Computed values

non-crystalline InGaZnO₄ formed by cooling at 270 kelvin per picosecond, Zn atom (bonded to 4 O; 3.83 Å from the defect) at interstitial H (charge -1; as H on metal; nearest metals Zn at 1.7 Å, Zn at 1.7 Å, Zn at 2.4 Å, Zn at 2.5 Å and Zn at 3.0 Å) / r²SCAN (remark: such values missed their lab check; a learned potential made the glass; usually not the lowest form at this charge) / quadrupole coupling C_Q of ⁶⁷Zn 24.5 MHz / field-gradient asymmetry η 0.72